| formula | symmetry | system | theory | remark | result |
|---|---|---|---|---|---|
| monoclinic HfO2 | - | Cu–Al defect pair (Cu_i–Al_Hf), charge +3, spin 1/2, about C1 symmetry, nucleus: Cu with 5 O at 1.80 to 2.36 Å, 1 Al at 2.53 Å and 1 Hf at 2.68 Å, part of the defect, 3.24 Å from the atom with the most spin | HSE06 | - | net spin on the atom (in its Voronoi cell) -0.002 electrons; net d spin on the atom (in its PAW sphere) -0.001 electrons |
| hydrogen-passivated Si(100)-2×1 surface with one H bonded to each dimer Si atom | - | reaction Si-H* + Al(OMe)3 → Si-Al(OMe)2* + MeOH (ligand exchange on a hydrogen-ended surface), 1.18 nm² supercell | transition-state theory on HSE06-D3(BJ)//r²SCAN+rVV10 with a ωB97M-V cluster correction | not checked against measurements; the products lie above the transition state | log10 of the rate constant of crossing the barrier in s⁻¹ (from the adsorbed state, 100 °C) -1.6; log10 of the rate constant of crossing the barrier in s⁻¹ (from the adsorbed state, 200 °C) 1.5; log10 of the rate constant of crossing the barrier in s⁻¹ (from the adsorbed state, 300 °C) 3.5; log10 of the rate constant of crossing the barrier in s⁻¹ (from the adsorbed state, 400 °C) 4.9 |
| bixbyite In2O3 | Ia-3 | F on O's site next to a vacancy of In, on the In site with 6 O neighbours at a mean 2.19 Å, net spin 2 μB at charge +2 and 1 μB at charge +1 | DD-r²SCAN | the same atoms are lower as another defect; such values missed their lab check | relaxation energy (charge +2, from the geometry of charge +1) 1.07 eV; Huang Rhys factor (charge +2, from the geometry of charge +1) 34; effective phonon energy (charge +2, along the +2/+1 configuration coordinate) 28 meV; relaxation energy (charge +1, from the geometry of charge +2) 1.17 eV; Huang Rhys factor (charge +1, from the geometry of charge +2) 34; effective phonon energy (charge +1, along the +2/+1 configuration coordinate) 31 meV |
| alpha-quartz SiO2 | No. 154 | Sn–S defect pair (Sn_Si–S_O), charge -1, spin 1/2, about C1 symmetry, nucleus: O with 1 Si at 1.58 Å and 1 Sn at 1.98 Å, 1.98 Å from the atom with the most spin | PBEsol on HSE06 geometries | - | isotropic ¹⁷O hyperfine coupling a -39.5 MHz; axial ¹⁷O hyperfine coupling b (A∥ = a + 2b) -5.80 MHz; quadrupole coupling eQVzz/h of ¹⁷O -4.30 MHz; net spin on the atom (in its Voronoi cell) 0.039 electrons |
| bare Ru(0001) | - | band of the bend of CH bonded to two C and Ru (the 6th highest in wavenumber of 6 such; 2 modes per cell) at the reacting site before the step C5H5* + H* → CpH (earlier: CpH dissociates at a bond to H), 1.0 nm² cell | r²SCAN+rVV10 | - | share of the named motion in the band 78 % |
| Ar diffusion along the Σ11 symmetric tilt grain boundary of fcc Rh with boundary plane (113) and tilt axis [1-10] | - | - | r2SCAN | this method missed its lab check | activation energy including any defect formation (along [1-10]) 2.48 eV; activation energy including any defect formation (along [33-2]) 2.97 eV; activation energy in the easiest direction minus the bulk's -0.24 eV; activation energy in the easiest direction minus the bulk's, plus the segregation energy -1.36 eV |
| Ruddlesden-Popper Sr5Ti4O13 with 1 Sn for Ti in 2 formula units | - | stress-free, space group C2, the ideal Ruddlesden-Popper cell's axes a ≤ b | LDA | the same calculation in r2SCAN+rVV10 missed its lab check; functionals disagree on whether it's polar; its symmetry isn't settled | soft-mode frequency along a 89 cm-1; soft-mode frequency along b 87 cm-1; soft-mode frequency along c 151 cm-1; soft-mode share of the ionic permittivity along a 0.28; soft-mode share of the ionic permittivity along b 0.28; soft-mode share of the ionic permittivity along c 0.15 |
| AlN(10-10) with one NH2 on each surface Al atom and one H on each surface N atom | - | N atom (in C6H18N3Sn; bonded to 2 C and Sn; accepting an H bond from N) of the adsorbed product of the step N-H* + Sn(NMe2)4 → N-Sn(NMe2)3* + HNMe2, 1.08 nm⁻² coverage | PBEsol ΔSCF on r²SCAN+rVV10 geometries | not checked against measurements; the product may have lower forms | core-level N 1s binding-energy shift (relative to N bonded to 2 C and Sn in gaseous Sn(NMe2)4) -1.60 eV |
| an O vacancy near the interface of amorphous La2O3 on amorphous HfO2 | - | 0.5 Å into the amorphous HfO2 from interface 1, at a site bonded to 2 Hf + 2 La | HSE06 | one site in one model; a lower structure may be missing; this method missed its lab check | transition level above valence band of amorphous La2O3 (+2/+1) 3.57 eV; transition level below conduction band of amorphous La2O3 (+2/+1) 1.15 eV; transition level above valence band of amorphous HfO2 (+2/+1) 4.25 eV; transition level below conduction band of amorphous HfO2 (+2/+1) 1.30 eV |
| bare rutile TiO2(110) | - | ordered monolayer of the carboxylic acid C12H24O2 (R-COOH → RCOO* + H*, R = undecyl, H* on a surface anion), 5.23 molecules per square nanometre, with 2 in the computational cell | rev-vdW-DF2 | not checked against measurements; sensitive to the slab's thickness; not every molecule is bonded to the surface; protons moved, so the layer isn't quite the equation's product | reaction energy per molecule (from the uncoated surface and the gas, negative if favourable) -2.18 eV; reaction energy per area (from the uncoated surface and the gas, negative if favourable) -11.4 eV/nm² |
| amorphous InGaZnO4 | - | one N2 molecule, at one cell's lowest site, centred 2.47 Å from the nearest atom of the undisturbed glass, closest contact N to Zn 2.47 Å | r²SCAN on r²SCAN+rVV10 geometries | not checked against measurements; a learned potential made the glass | solution energy (from the free gas, negative if bound) 0.77 eV |
| reaction AlCl3* → AlCl2* + Cl* on Al-terminated θ-CuAl2(001) precovered with 1.1 iPr-amd per nm² | - | 1.83 nm² cell, iPr-amd: N,N'-diisopropylacetamidinate | rev-vdW-DF2 | - | Al-Cl distance in the transition state (breaking bond) 2.80 Å; magnitude of the transition state's imaginary frequency (rigid slab) 106 cm-1; net Bader charge on the adsorbate in the transition state -1.36 e; zero-point correction to the forward barrier -0.02 eV |
| reaction ZrHCpCl2* → ZrCpCl2* + H* on Al-terminated D023-ZrAl3(110) | - | - | harmonic transition-state theory on RPBE//rev-vdW-DF2 | - | log10 of the forward rate constant in s⁻¹ (200 °C) 9.0; log10 of the forward rate constant in s⁻¹ (300 °C) 9.8; log10 of the forward rate constant in s⁻¹ (400 °C) 10.3; log10 of the backward rate constant in s⁻¹ (300 °C, per site at unit coverages) 10.2 |
| decomposition of surface-bound MoOCl4 to surface-bound MoCl4 and O on Mo(321) with 16.2 coadsorbed B atoms per nm² | - | surface cell area 1.11 nm² | harmonic transition-state theory on RPBE//rev-vdW-DF2 | it may split as it lands; the search may have missed a lower arrangement of the layer; the barrier may be far too high, as the top wasn't joined to the reactant; no saddle, as the path falls straight to the products; may be too fast, as any rise to the separated fragments isn't counted | log10 of the forward rate constant in s⁻¹ (200 °C) 2.9; log10 of the forward rate constant in s⁻¹ (300 °C) 4.5; log10 of the forward rate constant in s⁻¹ (400 °C) 5.7 |
| cubic AlNi | No. 221 | relaxed (110)[001] shear, constant hydrostatic P = 4 GPa, stress and strain measured from the pressurized state | r2SCAN | - | strain normal to the plane (at 1.4% shear strain) 0.0 %; strain normal to the plane (at 3.5% shear strain) 0.2 %; strain normal to the plane (at 7% shear strain) 0.9 %; strain normal to the plane (at 10.5% shear strain) 1.9 %; strain normal to the plane (at 14% shear strain) 3.2 %; strain normal to the plane (at 17.5% shear strain) 4.7 % |
| freestanding ZrO2 membrane with (010) faces and 6 cation layers, derived from the polar oIII polymorph (Pca2_1) | - | polar c axis, 1 O replaced with F (2 F per O) on each face of a 27 Å² surface cell | LDA on r²SCAN+rVV10 geometries | not checked against measurements; the bare film is only metastable | energy change from the bare film (per O replaced by 2 F, taking up HF and giving off H2O, negative if favorable) -2.563 eV |